Computed values

When Co3GaAl2In (C2/m) is calculated with DFT (PBEsol), the V/N is 13.7 Å³ per atom.
We ran r²SCAN+D3(BJ) on Lu on the Sb site in Sb₂Se₂Te (R-3m) (1 out of 14) and found that its substitution energy is -4.03 eV.